When Nb₅Se₂ (I4/mmm) is calculated with GFN1-xTB (tight binding) (remark: doubtful: it relaxed to a cell whose proportions differ from the given one's by over 8%), the density of states within about 0.2 eV of the Fermi level is 1.374 states/eV per atom, the shear modulus (Hill average) is 44.28 GPa, the Young's modulus (Hill average) is 112.6 GPa, the elastic constant C11 is 132.6 GPa, the elastic constant C12 is 59.30 GPa and the elastic constant C13 is 57.13 GPa.
We ran r²SCAN on Al₄N₂AsSb (Pmm2) (-2% biaxial strain in the (100) plane) and found that its density of states within about 0.2 eV of the Fermi level is 0.231 states/eV per atom.
When RuI3 (P63/mcm) (+4.5% shear strain between [0001] and [1-100]) is calculated with r²SCAN+D3(BJ), the density of states within about 0.2 eV of the Fermi level is 0.959 states/eV per atom, the energy relative to the unstrained cell is 1.075 meV/atom and the shear stress is 0.247 GPa.
We ran PBEsol+SOC on FeNiAs (P-62m) (remark: not the ground state) and found that its density of states within about 0.2 eV of the Fermi level is 0.803 states/eV per atom, its largest spin moment on one atom is 1.524 μB and its largest orbital moment on one atom, in size is 0.049 μB.
When ScYAsSb (R3m) is calculated with r²SCAN+D3(BJ), the density of states within about 0.2 eV of the Fermi level is 0.134 states/eV per atom.
We ran revTPSS on Ta₄Mo₃ (I4/mmm) (-2% uniaxial strain along [100]) and found that its density of states within about 0.2 eV of the Fermi level is 0.774 states/eV per atom, its energy relative to the unstrained cell is 5.242 meV/atom and its uniaxial stress, positive in tension is -5.508 GPa.
We ran TM on Zr₃S₃Se₂Te (P3m1) (+1.6% biaxial strain in the (0001) plane, other dimensions held) and found that its density of states within about 0.2 eV of the Fermi level is 0.221 states/eV per atom.
When Ni₃Ga (I4/mmm) is calculated with HSE06 (remark: doubtful: the average over energy may be far from the value at the Fermi level itself, and can even change the other way), the density of states within about 0.2 eV of the Fermi level is 0.467 states/eV per atom.
When Hg2ZnS3 (P-3m1) is calculated with r²SCAN, the density of states within about 0.2 eV of the Fermi level is 0.363 states/eV per atom.
When WNi₂ (Cmcm) (+2% biaxial strain in the (001) plane) is calculated with MS-PBEl, the density of states within about 0.2 eV of the Fermi level is 0.735 states/eV per atom.
We ran HSE12s on CoCu₅ (P2/m) and found that its density of states within about 0.2 eV of the Fermi level is 0.231 states/eV per atom, its spin polarisation near the Fermi level is -6.89 % and its largest spin moment on one atom is 2.021 μB.
We ran SCAN on CoCu3Al6 (P3m1) and found that its density of states within about 0.2 eV of the Fermi level is 0.180 states/eV per atom.
We ran HSE06 on ZrPt₅Cu₂ (I4/mmm) and found that its density of states within about 0.2 eV of the Fermi level is 0.258 states/eV per atom, its shear modulus (Hill average) is 76.66 GPa, its Young's modulus (Hill average) is 205.4 GPa, its elastic constant C11 is 312.0 GPa, its elastic constant C12 is 136.7 GPa and its elastic constant C13 is 196.0 GPa.
We ran r²SCAN+SOC on Zr₆AlCrO₂ (Amm2) (at 2 GPa) and found that its density of states within about 0.2 eV of the Fermi level is 0.684 states/eV per atom.
When LaCdIn₂Al₄ (P4/mmm) is calculated with PBEsol, the density of states within about 0.2 eV of the Fermi level is 0.349 states/eV per atom.
When Ce₂Pt₄ZnAl₃ (P4̄m2) is calculated with PBEsol (remark: doubtful), the density of states within about 0.2 eV of the Fermi level is 1.589 states/eV per atom.